Simulation summary

- ordered FeNiAs0.5P0.5 [#166]: PET-OMat-S (machine-learned potential) elastic tensor component C44 74.96 GPa
- Co1 Fe3 Ni2 [#123]: MACE-MPA-0 (machine-learned potential) elastic tensor component C44 102.2 GPa